Crystal, Space group, System, Functional, Remark, Result, measured
Fe₂CoPtNi₂, "P4mm, tetragonal", -2.4% biaxial strain in the (110) plane, r2SCAN+rVV10, -, cell volume per atom 11.7 Å³/atom, -
Cs2SI4, I4/mmm, -, r2SCAN+D4, -, cell volume per atom 50.7 Å³/atom, -
Mo₂CoB₂, "Immm, orthorhombic", +1% biaxial strain in the (001) plane, DFT (PBEsol), -, cell volume per atom 10.2 Å³/atom, -
Mg₅SSe₄, "I4/mmm, tetragonal", -1.5% biaxial strain in the (001) plane, r2SCAN meta-GGA, -, out-of-plane strain ε_⊥ for the (001) orientation 0.919 %, -
Ta3CuAl2, P2/m, -, PET-OMat-S (machine-learned potential), -, bulk modulus 158 GPa, -
LiTiRhPb, "F4̄3m, cubic", -, HSE06 hybrid DFT, -, calculated band gap 1.49 eV, -
Zr₂Pt, "Immm, orthorhombic", -, HSE06 hybrid DFT, -, D(E) averaged from about 0.4 eV below to about 0.4 eV above E_F 0.451 states/eV per atom; modulus of rigidity (Hill average) 63.04 GPa; VRH Young's modulus 165.5 GPa; max. Γ phonon freq. (computed cell) 245.7 cm^-1; Poisson's ratio (Voigt–Reuss–Hill average) 0.313; longitudinal wave velocity of the polycrystalline aggregate 4.684 km s⁻¹, -
ZrRhPtAu, Pmmm, -, r2SCAN meta-GGA, -, D(E) averaged from about 0.2 eV below to about 0.2 eV above E_F 0.111 states/eV per atom, -
In₂AlP₃, "Cm, monoclinic", -, DFT (PBEsol), -, E_f -0.06 eV atom⁻¹, -
L12 trinickel silicide, -, -, OFR2, -, E_f -0.46 eV atom⁻¹, formation enthalpy = -149.1 kJ/mol (298 K)
BaSr₄, "R3̄m, rhombohedral", -, OFR2, -, D(E) averaged from about 0.2 eV below to about 0.2 eV above E_F 1.412 states/eV per atom, -
TiAlTa₂C₄, "P2/m, monoclinic", -, PET-MAD-S 1.6 (machine-learned potential), -, bulk modulus 271 GPa, -
Rh₅Sb₃, "Cmmm, orthorhombic", -, optB88-vdW, -, D(E) averaged from about 0.2 eV below to about 0.2 eV above E_F 0.896 states/eV per atom, -
Mg₃Pb₃Se₅Te, "P3m1, trigonal", -, r2SCAN meta-GGA, -, density ρ 5.111 g/cm3; average nearest-neighbor distance ⟨d_NN⟩ 2.720 Å; cell parameter a 4.320 Å; length of lattice vector c 24.46 Å; Pb-site bond length averaged over the 4 nearest neighbours 3.023 Å, -
Zn₂Sn₃O₈, "C2/m, monoclinic", -, r2SCAN meta-GGA, -, ε_s 11.7, -
CaLuZn, "I4mm, tetragonal", -, DFT (PBEsol), -, E_f -0.13 eV atom⁻¹, -
Cs₂BrClF₂, "I4mm, tetragonal", -, HSE06 hybrid DFT, -, cell parameter a 4.297 Å; length of lattice vector c 20.35 Å; density ρ 3.704 g/cm3; average nearest-neighbor distance ⟨d_NN⟩ 2.554 Å; average distance between each Cl atom and its closest neighbour 2.222 Å, -
YAlSbAsO8, I-4m2, -, TASK, -, hole effective mass (harmonic mean over directions) 1.792 m_0, -
Ni₅AuAg₂, "Fmm2, orthorhombic", -, EAM (force field), -, modulus of rigidity (Hill average) 29.09 GPa; VRH Young's modulus 81.02 GPa; max. Γ phonon freq. (computed cell) 252.6 cm^-1; mixing energy relative to Au₃Ag and Ni₃Ag in the Pmm2 structure -31.16 meV per atom; Poisson's ratio (Voigt–Reuss–Hill average) 0.392; longitudinal wave velocity of the polycrystalline aggregate 3.906 km s⁻¹, -
LaTi₂Zn, "P4mm, tetragonal", -, HSE06 hybrid DFT, -, bulk modulus 76 GPa, -
CsRbCaI4, I4mm, -, r2SCAN meta-GGA, -, direction-averaged optical dielectric constant 2.914; isotropically averaged refractive index n(λ → ∞) 1.707; double refraction (n_e − n_o) -0.009, -
Nb₂CrRu, "Fm3̄m, cubic", -, r2SCAN+rVV10, doubtful: it includes the strain energy of another functional's geometry, E_f -0.14 eV atom⁻¹, -
CsZn₄BiAs₂, "P4/mmm, tetragonal", "+2% uniaxial strain along [001], other dimensions held", DFT (PBEsol), without LO-TO splitting, highest phonon wavenumber at q = 0 (without LO–TO splitting) 208 cm^-1, -
InSi, Cmcm, -, DFT (PBEsol), -, cell volume per atom 21.5 Å³/atom, -
Ag₄InSn₃Sb₄, "Pm, monoclinic", -, DFT (PBEsol), -, E_f 0.04 eV atom⁻¹, -
Lu₂ZnC, "P6₃/mmc, hexagonal", on the lattice of Sc2ZnC, r2SCAN+SOC, -, D(E) averaged from about 0.2 eV below to about 0.2 eV above E_F 0.776 states/eV per atom, -
Zr₃Ir₂AgAl₃, "P6̄2m, hexagonal", -, PET-MAD-S 1.6 (machine-learned potential), without LO-TO splitting, highest phonon wavenumber at q = 0 (without LO–TO splitting) 320 cm^-1, -
CsNaLa₂O₄, "P6̄m2, hexagonal", -, HSE06+BSE, -, n at 589 nm including e–h interaction 2.087, -
VCo₅, "Cmmm, orthorhombic", -, r2SCAN meta-GGA, doubtful, D(E) averaged from about 0.2 eV below to about 0.2 eV above E_F 0.789 states/eV per atom; spin polarization near E_F -64.04 %; largest atomic spin magnetic moment 1.794 μB, -
Pd₃MgIn₂, "P3̄m1, trigonal", -, HSE06 hybrid DFT, -, D(E) averaged from about 0.4 eV below to about 0.4 eV above E_F 0.286 states/eV per atom, -
AgScSe2, I-42d, -, HISS, -, effective mass of electrons 0.84 m_0, -
PtCoO₂, "R3̄m, rhombohedral", +1.2% biaxial strain in the (0001) plane, HSE06 hybrid DFT, without LO-TO splitting, highest phonon wavenumber at q = 0 (without LO–TO splitting) 770 cm^-1, "unstrained PtCoO2 (delafossite, R-3m): highest zone-centre phonon = 728 cm⁻¹ (A1g, highest of Raman-active modes only, Raman scattering)"